zero-bias junction of w-ZnO(0001) with C-terminated TaC(111) on both sides, 8 cation planes thick, rock-salt TaC strained to fit the film, abrupt single-domain model, at the interface that the polarization points away from
functional: r2SCAN+rVV10
remark: not checked against measurements
areal density of contacts between oxygen in the film and carbon in the electrode: 11.1 per nm²
minimum distance between O in the film and C in the electrode: 1.50 Å
⟨d⟩ of O(film)–C(electrode) contacts: 1.50 Å